Calculated properties

low-density amorphous structure of InGaZnO4 at 5.24 grams per cubic centimetre, In atom (bonded to 5 O; 3.47 Å from the defect) at interstitial H (charge -1; as a hydroxyl; nearest metals Zn at 2.4 Å, Zn at 2.4 Å, Ga at 2.6 Å, In at 2.9 Å and In at 3.5 Å)
functional: DFT (r2SCAN)
remark: such values missed their lab check, which had only other elements; a learned potential made the glass; it may ionize in a larger cell; metals trap two of the electrons, and in HSE06 such forms are almost never as stable as charge +1
C_Q(¹¹⁵In): -403 MHz
EFG asymmetry parameter η: 0.50